Computed values

Calculations on C4H3FeO4P (space group Cc) with r2SCAN+D3(BJ) yield a calculated band gap of 3.72 eV.